Calculated properties

CCSD(T)//ωB97X-D3(BJ) gives gaseous AlCl2(OPh) (name: dichloro(phenoxo)aluminium) (remark: not checked against measurements) a vertical ionization potential of 8.80 eV, an adiabatic ionization energy of 8.42 eV, an EA_ad of 1.27 eV and a VDE of the anion of 2.74 eV.

ωB97M-V//ωB97X-D3(BJ) gives gaseous Cu(thd)2 (name: bis(2,2,6,6-tetramethyl-3,5-heptanedionato)copper) (remark: not checked against measurements) a vertical ionization potential of 8.05 eV, an E(neutral) − E(anion) with both at the neutral equilibrium geometry of 0.41 eV, an EA_ad of 1.36 eV and a VDE of the anion of 2.53 eV.

CCSD(T)//ωB97X-D3(BJ) predicts that gaseous HfCl2(OiPr) (name: dichloro(isopropoxo)hafnium) (remark: not checked against measurements) has a vertical ionization potential of 7.24 eV, an adiabatic ionization energy of 6.99 eV, an E(neutral) − E(anion) with both at the neutral equilibrium geometry of 1.00 eV, an EA_ad of 1.06 eV and a VDE of the anion of 1.14 eV.

r²SCAN-D4//ωB97X-D3(BJ) gives gaseous SeMe(NEt2) (name: (diethylamido)(methyl)selenium) (remark: not checked against measurements) a vertical ionization potential of 7.97 eV, an adiabatic EA with the anion optimized to a complex of weakly interacting fragments of 0.47 eV and an anion VDE (anion is a weakly bound complex of fragments) of 2.28 eV.